Calculated properties

We ran DFT-HSE06 on a N monovacancy in K₃P₆N₁₁ (space group P4₁32, No. 213) (12d site (0.12, 0.2, 0.45)) (remark: further charges may be stable) and found that its (+/0) level relative to the valence band maximum is 3.11 eV, its (+/0) level's depth below the conduction band minimum is 2.28 eV, its (0/-) level relative to the valence band maximum is 3.38 eV, its (0/-) level's depth below the conduction band minimum is 2.01 eV, its (-/2-) level relative to the valence band maximum is 4.54 eV and its (-/2-) level's depth below the conduction band minimum is 0.85 eV.